Simulation summary

| formula | symmetry | case | functional | remark | result |
|---|---|---|---|---|---|
| ordered Ge0.5Si0.5C | Ama2, no. 40 | - | r2SCAN+SOC | doubtful: it includes the strain energy of another functional's geometry | formation energy 0.87 eV per atom |
| ordered Sn0.25Ge0.375Si0.375 | Amm2, no. 38 | - | r2SCANh | - | theoretical widest gap near the Fermi level 0.447 eV; theoretical gap between filled and empty levels 0.447 eV |
| ordered Cs1.5K0.5AgSb0.5As0.5 | Pm, no. 6 | - | r2SCAN meta-GGA | - | transverse speed of sound in a polycrystal 1.202 km/s; elastic Debye temperature 119.3 K |
| (001)-oriented CaRhSn2 surface | Cmcm, no. 63 | 11.2 Å film | SCAN+rVV10 | - | theoretical band gap 0.00 eV |
| Ta2Fe3Co | P6_3/mmc, no. 194 | - | HSE03 | - | density of states within about 0.4 eV of the Fermi level 0.641 states/eV per atom; spin polarisation near the Fermi level 41.72 %; largest spin moment on one atom 3.069 μB |
| monoclinic HfO2 | P2_1/c, no. 14 | Rh incorporated on the Hf sublattice, 1 in 8 | r2SCAN meta-GGA | - | net spin moment of the cell 1 μB; largest spin moment on one atom 0.505 μB |
| BaAu4As2 | C2/m | (100) surface, 4.0 Å film | HSE06 hybrid DFT | - | density of states within about 0.2 eV of the Fermi level 0.301 states/eV per atom |
| ordered Hf0.5Ti1.5Pd2InSb | C2, no. 5 | - | DFT (PBEsol) | - | volume 19.6 Å³ per atom |
| NiAl2O4 spinel | - | Ge incorporated on the Al sublattice, 1 in 16 | DFT (PBEsol) | - | substitution energy 3.65 eV |
| PtNi2Cu3Al6 | P4mm, no. 99 | neutral antisite Ni on the Cu sublattice (next to 8 Al, 5 Cu and 1 Ni), 48-atom cell | r2SCAN meta-GGA | - | density of states within about 0.4 eV of the Fermi level 0.249 states/eV per atom |
| VCoSi | R-3m | neutral Si-on-Co antisite (next to 2 Si and 6 V), 24-atom cell | HSE06 hybrid DFT | - | theoretical gap between filled and empty levels 0.000 eV |
| LiSeAsS | Cm | (010) surface, 10.6 Å film | PET-OMat-S+D3(BJ) (machine-learned potential) | - | surface energy 0.39 J/m² |